Calculated properties

AuSbTe2(11-20) surface (R3m, rhombohedral), t_film = 8.3 Å by DFT-PBEsol → electron work function 4.91 eV
NaHg2, thin film exposing the (10-10) face, thickness ≈ 14 Å, In substituted for the outermost Hg by DFT-r2SCAN → electron work function 4.00 eV
MnCoS2(11-20) surface (R-3m, rhombohedral), t_film = 5.3 Å by DFT (LDA) → electron work function 4.85 eV
WVO4(100) surface (Cmmm, orthorhombic), t_film = 6.6 Å by DFT-PBEsol (remark: not the ground state) → electron work function 4.58 eV
Rh3Te2(100) surface (Cmcm, orthorhombic), t_film = 7.4 Å by DFT-PBEsol → electron work function 4.58 eV
Ru5Si3(100) surface (Pbam, orthorhombic), t_film = 7.8 Å by BLYP → electron work function 3.91 eV
MoAs2 (molybdenum diarsenide) (C2/m, monoclinic), (100)-oriented surface, t_film = 4.0 Å by DFT-r2SCAN → electron work function 4.53 eV
HfNb3N4(100) surface (Imm2, orthorhombic), t_film = 4.5 Å by DFT-r2SCAN → electron work function 3.97 eV
PtCu6(100) surface (C2/m, monoclinic), t_film = 12.9 Å by DFT-r2SCAN → electron work function 4.61 eV
In2PSb (R-3m), (11-20) surface, 4.0 Å film by DFT-PBE → electron work function 4.67 eV
LiTaO3 (lithium tantalate) (Cmcm, orthorhombic), (010)-oriented surface, t_film = 15.0 Å by PW91 → electron work function 5.38 eV
ordered Hf0.5Ti0.5Si(100) surface (Pmn21, orthorhombic), t_film = 7.4 Å by DFT-PBEsol → electron work function 3.84 eV
WTi5C6 (C2/m), (100) surface, 19.2 Å film by DFT-PBE → electron work function 3.91 eV
Zr (Fm-3m), (111) surface, 12.9 Å film by DFT-PBEsol → electron work function 4.33 eV; vs measured: Zr (α, P63/mmc): work function = 4.05 eV
BaAl4(100) surface (I4/mmm, tetragonal), t_film = 18.1 Å by DFT-PBEsol → electron work function 3.49 eV
HfWN2(11-20) surface (P-6m2, hexagonal), t_film = 7.4 Å by DFT-PBEsol → electron work function 3.94 eV